Simulation summary

We ran rev-vdW-DF2 on the band of the Si-O stretch of OH bonded to Si (mixed with the bend of OH bonded to Si; the lower in wavenumber of 2 such; 2 modes per cell) at the reacting site after the step O-H* + SiMe3(OEt) → O-SiMe2(OEt)* + CH4 on α-cristobalite SiO2(101) with 4.9 single silanols per nm² (1.6 nm² cell) (remark: the product may have lower forms) and found that its mean bond length ⟨r⟩ of the stretching bonds is 1.638 angstrom. When an In atom (bonded to 6 O at 2.12 to 2.33 Å) in amorphous In2O3 (quenched, defect-free, sample ID 5) is calculated with LAK on r2SCAN geometries (remark: such values missed their lab check, which had only other elements; a learned potential made the glass), the ¹¹⁵In C_Q is 119 MHz. We ran harmonic transition-state theory on r2SCAN+rVV10//rev-vdW-DF2 on the surface reaction Al(CH3)3(ads) + MoF6(ads) → Al(CH3)3F(ads) + MoF5(ads) on Mo(111) (remark: the same calculation in rev-vdW-DF2 missed its lab check on barriers; the path may rise further; only an estimate, as no saddle converged; further bonds break past the saddle) and found that its log10(k_rev/s⁻¹) at 300 °C, per site at unit coverages is 1.1. When RuCp2 adsorbed on bare amorphous Al2O3 (intact molecule, surface coverage 0.90 nm^-2) is calculated with r2SCAN+rVV10 (remark: not checked against measurements; one small patch, and a learned potential made the glass; a bond of the surface opens), the binding energy to the surface (negative if bound) is -1.18 eV.